DFT results

| Formula | Case | Method | Remark | d_avg of the bonds involved in the stretching mode [Å] | Bond-projected interatomic force constant in Cartesian coordinates [eV/Å²] | Share of the assigned vibration in the band [%] |
|---|---|---|---|---|---|---|
| α-cristobalite SiO2(101) with 4.9 single silanols per nm² | band of the C-C stretch of CH2 bonded to C and Si (mixed with the C-C stretch of CH3 bonded to C; one mode per cell) at the reacting site after the step O-H* + Si(nPr)(OMe)3 → O-Si(nPr)(OMe)2* + MeOH, 1.6 nm² cell | r²SCAN+rVV10 | the product may have lower forms | 1.538 | 16.3 | 27 |